Computed values

Compound, Space group, Theory, Formation energy [eV/atom]
Ac3AlSe6, Cmc21, r2SCAN+rVV10, -2.04
SSc2, R-3m, r2SCAN, -1.37
GeSe6Si2, Ibam, r2SCAN+rVV10, -0.41
BaCu4O4, P4/nbm, r2SCAN, -1.11
InMg3, R-3m, r2SCAN, -0.11
Ga2SiTe, I-42d, r2SCANh, -0.22
CaC12, P6/mmm, r2SCAN+rVV10, -0.03
Bi2MoO6, C2/m, r2SCAN+rVV10, -1.78
CuPtS2Sb, Cmc2_1, r2SCAN, -0.46
Ni2PdSi4, R-3m, r2SCAN, -0.42
Mg4NiPb, P4/nbm, r2SCAN, -0.03
ordered MgGa2SiSb0.125As3.875, Cm, r2SCANh, -0.43